DFT results

single Si atom adsorbed on W(100) | r2SCAN+rVV10 (remark: the slab's magnetism may be an artefact) | distance to the closest W atom at the energetically most favorable site: 2.53 Å | h$_{ad}$ at the global-minimum site (zero at the clean surface's outermost atom): 1.17 Å | Bader charge at the most stable site: -0.64 e | abs(μ$_{spin}$) on the adatom (Hirshfeld, lowest site): 0.00 μ_B